DFT results

ordered Hf0.75Zr0.25S2 [C2/m], Br_S (site 1 of 4), 6.25% Br; PBE+D3(BJ); cell length a: 24.07 Å; cell length b: 3.601 Å; unit-cell edge length c: 6.241 Å; doped-site bond distance d_avg, averaged over the 3 nearest neighbours: 2.763 Å; change in cell volume per atom: 0.831 %
ZrSnGeSi3N8 [R3m]; r2SCAN; cell length a: 5.827 Å; unit-cell edge length c: 14.71 Å
LuAlO3 [Cm]; PBE; cell length a: 11.60 Å; cell length b: 3.177 Å; unit-cell edge length c: 7.372 Å
ordered Li2Zr0.5Ti0.5O3 [C2]; PBEsol; cell length a: 5.224 Å; cell length b: 8.805 Å; unit-cell edge length c: 5.186 Å; lattice angle β of the conventional cell: 111.6 deg
Ru [Fm-3m]; PBEsol; cell length a: 3.766 Å
HfVS4 [P2/m]; PBE+D3(BJ); cell length a: 5.584 Å; cell length b: 3.407 Å; unit-cell edge length c: 5.920 Å; theoretical density: 5.274 g cm⁻³; average nearest-neighbor distance ⟨dNN⟩: 2.411 Å; average distance d_avg from Hf to the 6 nearest atoms: 2.504 Å
vacancy-ordered double perovskite Cs2TeCl6, In_Te, 1 in 4; r2SCAN; cell length a: 10.53 Å; doped-site bond distance d_avg, averaged over the 6 nearest neighbours: 2.538 Å; change in cell volume per atom: -1.374 %
Ti3O [P-31c], N_O (site 1 of 2), 1 in 12; r2SCAN; cell length a: 5.133 Å; unit-cell edge length c: 9.474 Å; doped-site bond distance d_avg, averaged over the 6 nearest neighbours: 2.082 Å; change in cell volume per atom: 0.088 %